Computed values

| Crystal | Space group | System | Functional | Remark | Ionization energy [eV] |
|---|---|---|---|---|---|
| Be<sub>3</sub>N<sub>2</sub> | - | film with its surfaces parallel to the (10-10) planes, ~7 Å thick, outermost Be replaced by Mn | r²SCAN | doubtful | 3.14 |
| InAl<sub>3</sub>PAs<sub>3</sub> | P3m1, trigonal | (11-20) surface, d<sub>slab</sub> = 10.1 Å | r²SCAN+D3(BJ) | - | 5.49 |
| RbSb | P2<sub>1</sub>2<sub>1</sub>2<sub>1</sub>, orthorhombic | (0 0 1) surface, d<sub>slab</sub> = 12.7 Å | HSE06 | - | 2.45 |
| HfPt<sub>2</sub>S<sub>3</sub>Se<sub>3</sub> | Cm, monoclinic | 2D form, 1 monolayer | HSE06+D3 | doubtful | 6.10 |
| Cs<sub>2</sub>GeBr<sub>6</sub> | Fm-3m, cubic | (1 1 1) surface, d<sub>slab</sub> = 12.3 Å | r²SCAN | - | 6.33 |
| Ag<sub>2</sub>SiSe<sub>3</sub> | Cmc2<sub>1</sub>, orthorhombic | (1 0 0) surface, d<sub>slab</sub> = 6.0 Å | HISS | - | 6.33 |
| ZnBi<sub>2</sub>F<sub>12</sub> | - | 2D form | PBEsol | - | 10.50 |
| PbMn2I6 | C2/m | sheet, 1 layer | LDA | - | 5.63 |
| KCaSbI<sub>6</sub> | P312, trigonal | (11-20) surface, d<sub>slab</sub> = 7.8 Å | PBEsol | - | 6.14 |
| Cs<sub>3</sub>BAs<sub>2</sub> | C2/c, monoclinic | (1 1 0) surface, d<sub>slab</sub> = 6.7 Å | r²SCAN | - | 2.40 |
| ordered GaTe0.25Se0.25S0.5 | Pm, #6 | isolated sheet, 3 monolayers | r²SCAN+D3(BJ)-ATM | doubtful | 5.10 |
| Mo<sub>2</sub>S<sub>3</sub>Se | Pmc2<sub>1</sub>, orthorhombic | 2D form, 1 monolayer | rVV10 | doubtful | 6.12 |
| InGeBr<sub>3</sub> | R-3, rhombohedral | (10-11) surface, d<sub>slab</sub> = 12.2 Å | r²SCAN | - | 5.39 |
| SrZnO2 | Pnma | (100) surface, 14.5 Å film | BEEF-vdW | - | 5.27 |
| SrTl<sub>2</sub>O<sub>2</sub> | R-3m, rhombohedral | 2D form, 2L | vdW-DF3-opt2 | - | 5.20 |
| Mg<sub>2</sub>PbS<sub>3</sub> | P-3m1, trigonal | (11-20) surface, d<sub>slab</sub> = 5.7 Å | WC | - | 4.52 |
| RbCl<sub>2</sub>F | Cm, monoclinic | (0 1 0) surface, d<sub>slab</sub> = 9.2 Å | HISS | - | 7.92 |
| KBH4 | P42/nmc | (001) surface, 16.3 Å film | PBEsol | - | 6.61 |
| K<sub>2</sub>CdGeSe<sub>4</sub> | - | film with its surfaces parallel to the (100) planes, roughly 8 angstroms thick, using the ordered phase's crystallographic axes, outermost selenium atoms replaced by sulfur | LDA | - | 5.77 |
| BeZn4S5 | R3m | (11-20) surface, 7.4 Å film | HISS | - | 7.25 |
| InAl<sub>4</sub>As<sub>2</sub>Sb<sub>3</sub> | Cm, monoclinic | (0 1 0) surface, d<sub>slab</sub> = 4.3 Å | LDA | - | 5.38 |
| Cs<sub>2</sub>CaClI<sub>3</sub> | Immm, orthorhombic | (0 1 0) surface, d<sub>slab</sub> = 15.1 Å | r²SCAN | - | 5.70 |
| BaCaZnP2 | Cmc21 | (100) surface, 8.3 Å film | optB88-vdW | - | 3.69 |
| K<sub>4</sub>ZnSb<sub>2</sub> | R-3m, rhombohedral | (10-10) surface, d<sub>slab</sub> = 5.1 Å | HISS+SOC | - | 2.12 |